Task: estimate the RPBE//rev-vdW-DF2 result for *MoOCl4 → *MoOCl3 + *Cl on Mo(110) predosed with oxygen to 10.7 atoms nm⁻² (1.12 nm² cell) (remark: the layer has a lower arrangement that the search missed; the barrier may be far too high, as the path may not begin at the reactant's lowest pose; the layer rearranges into a higher form than its reference, and a lower one may exist; a lower path, on which other bonds change too, may exist; the clean surface's value is doubtful).
Answer: energy of the transition state less that on the clean surface, both relative to the gas 3.84 eV

Task: estimate the optB88-vdW//rev-vdW-DF2 result for the splitting of surface-bound C2H2 into 2 surface-bound CH fragments on iridium(111) with a pre-existing boron coverage of 23.3 atoms per nm² (1.03 nm² cell) (remark: the same calculation in rev-vdW-DF2 missed its lab check on clean surfaces' barriers; the saddle has no imaginary mode on a rigid slab; the surface itself rearranges; the layer rearranges into a higher form than its reference, and a lower one may exist; the search may have missed a lower arrangement of the layer; the clean surface's value is doubtful).
Answer: energy of the transition state less that on the clean surface, both relative to the gas -0.34 eV